formula & space group & case & theory & remark & ¹⁷⁷Hf isotropic hyperfine parameter a$_{iso}$ [MHz] & dipolar ¹⁷⁷Hf hyperfine coupling constant T (A∥ = a$_{iso}$ + 2T) [MHz] \\
\hline
o-hafnium dioxide & #29 & substitutional Sc impurity at the Hf site neighboring a substitutional Ta impurity at the Hf site, charge +1, spin 1/2, about C1 symmetry, nucleus: Hf with 7 O at 2.01 to 2.24 Å, 2.24 Å from the atom with the most spin & r2SCAN on HSE06 geometries & the electron may be partly the host's own; the isotropic part lacks core polarization & -15.1 & -0.59 \\